Calculated properties

## clean 2×1 reconstruction of Si(001), using a four-dimer slab cell, reaction SiH2Cl2(g) → SiHCl2* + H* (dissociative adsorption) at the two atoms of one dimer (bare Si and bare Si), 1.18 nm² simulation cell
r2SCAN+rVV10 results
Si–Si distance for the bond formed in the reaction, in the product: 2.33 Å
d_H-Si (new bond, final state): 1.49 Å

## SiC (carborundum) (space group P63mc), single Shockley stacking fault (3,1) on (0001), 4H polytype, Zhdanov stacking sequence running towards the silicon face, with the in-plane lattice under 2% biaxial expansion
PBEsol on r2SCAN geometries results
remark: not checked against measurements
fault energy per unit area: 16.2 mJ/m²

## a-InGaZnO4 obtained at a quenching rate of 3 K ps⁻¹, O atom (bonded to 1 In and 2 Ga; to 1 In, 2 Ga and 1 Zn without the defect; 3.44 Å from the defect) at interstitial H (charge -1; as H on metal; nearest metals Ga at 1.7 Å, Zn at 1.8 Å, Ga at 2.5 Å, In at 2.9 Å and In at 3.2 Å)
HSE06 on r2SCAN geometries results
remark: such values missed their lab check; a learned potential made the glass; usually not the lowest form at this charge
oxygen-17 quadrupolar coupling C_Q: 4.65 MHz

## Cl–Hf pair (neutral atoms, isolated), lowest-energy electronic solution found, vs. two non-interacting atoms
scalar-relativistic Hartree-Fock results
remark: not checked against measurements; lacks spin-orbit coupling, which matters here
V(r = 1 Å): 134.8 eV
V(r = 1.1 Å): 88.65 eV
V(r = 1.2 Å): 59.42 eV
V(r = 1.3 Å): 39.31 eV
V(r = 1.4 Å): 25.35 eV
V(r = 1.5 Å): 15.73 eV

## amorphous SiO2 with a methylated surface, used as a model of SiOCH, having 2.8 Si-CH3 and 1.4 OH per square nanometer, reaction [C4H9O3P]H* + Ru(EtCp)2 → [C4H9O3P]Ru(EtCp)* + EtCpH (Ru(EtCp)2 = bis(ethylcyclopentadienyl)ruthenium) at a full inhibitor layer of butylphosphonic acid (bound by BuPO3H2 + OH* → PC4H10O3* + H2O; 0.7 per nm²), 1.45 nm² supercell, gas pressure 10 Pa
transition-state theory on rev-vdW-DF2//r2SCAN+rVV10 results
remark: not checked against measurements; one patch of a glass that a learned potential made; the slab may have a lower form; with estimated vibrations
Arrhenius parameter Ea for the rate constant from the adsorbed state at 250 °C: 1.80 eV
common logarithm of the forward reaction rate coefficient (per second, from the adsorbed state) at 250 °C: -4.2
decadic logarithm of the reverse reaction rate constant, k in s⁻¹, at 250 °C: 5.3
EA (Arrhenius) for volatile product desorption at 250 °C: 1.34 eV
log10 of the desorption rate constant of the gaseous product in s⁻¹ at 250 °C: 6.4
log10 of the reactive sticking coefficient at 250 °C: -15.6

## AlCl3/Ge(100)-p(2×2), clean surface with buckled dimers, associative (non-dissociative) adsorption at 0.78 nm⁻²
RPA@PBEsol//r2SCAN+rVV10 results
remark: not checked against measurements; counts from the monomer, though the vapour can be largely dimers
E_ads (negative for stable adsorption): -1.55 eV

## unsupported (010) nanosheet comprising 6 cationic layers of m-HfO2 (P21/c), peroxo groups on both surfaces from 1 additional O per 26 Å² on each
r2SCAN on r2SCAN+rVV10 geometries results
remark: not checked against measurements
surface energy γ (mean of both faces, relative to the crystal and free O2 at 0 K): 1.54 J m⁻²
total energy referenced to the bulk monoclinic (P21/c) crystal and isolated O2 molecules at T = 0 K: 421.6 meV per cation
energy of the peroxide-bearing film minus that of the bare film and the O2 consumed, per added O: -0.041 eV
magnitude of the vacuum-level step across the film: 0.00 eV

## hydroxylated anatase TiO2(001), with 4.7 terminal OH per nm², surface Ti atom (bonded to 5 O, and to O of the adsorbate; 1.5 Å below the adsorbate-free surface's top heavy atom) beside the adsorbed product of the step O-H* + MoO2Cl2 → O-MoO2Cl* + HCl, coverage 0.78 per nm²
r2SCAN on r2SCAN+rVV10 geometries results
remark: the real surface's full reconstruction is left out; the product may have lower forms
ground-state partial charge on Ti from Bader analysis: 2.32 e
Q_Bader of Ti (final state, incl. core-hole charge): 2.11 e